DFT results

At the WC level, LaRu₂Si₂ in I4/mmm (remark: doubtful: it includes the strain energy of another functional's geometry) shows an energy of formation of -0.86 eV per atom.